{"formula": "AgMo₃O₁₄P₂", "sg": "P2₁/m", "xc": "r2SCAN+U", "opposite-spin valence band edge below the VBM [eV]": 0.51, "energy of the other spin channel's band edge above the conduction band minimum [eV]": 0.13}